Calculated properties

Crystal, Case, Theory, Remark, Log10 of an upper bound on the high-pressure rate constant in s⁻¹ (200 °C), Log10 of an upper bound on the high-pressure rate constant in s⁻¹ (300 °C), Log10 of an upper bound on the high-pressure rate constant in s⁻¹ (400 °C)
gas-phase reaction ZnMe(dmae) → ZnMe + dmae, dmae: 2-dimethylaminoethoxo, a collision-limit estimate on r2SCAN-D4//PBE0-D3(BJ), not checked against measurements, -21.7, -14.5, -9.5
gas-phase reaction Zr(NH2)(OMe)3 → Zr(NH2)(OMe)2 + OMe, -, a collision-limit estimate on ωB97M-V//PBE0-D3(BJ), not checked against measurements, -32.1, -23.1, -16.8
the gas-phase reaction AlH2Br → AlHBr + H, -, a collision-limit estimate on ωB97M-V//PBE0-D3(BJ), not checked against measurements, -22.1, -15.3, -10.5
gas-phase reaction IrCp(CO)(NCMe) → IrCp(NCMe) + CO, NCMe: acetonitrile, a collision-limit estimate on ωB97M(2)//PBE0-D3(BJ), not checked against measurements, -12.2, -6.8, -3.0